With HISS, we obtain for Sn2GeSi in I-42d a volume per atom of 27 Å³ per atom.